DFT results

GeSi3O8 (P3), biaxially strained by -1% in the (0001) plane / DFT-PBE / calculated minimum direct band gap: 4.652 eV
Pb2HfTiO6 (lead hafnium titanium oxide) (R3m) / hybrid DFT (HSE06) / calculated minimum direct band gap: 4.199 eV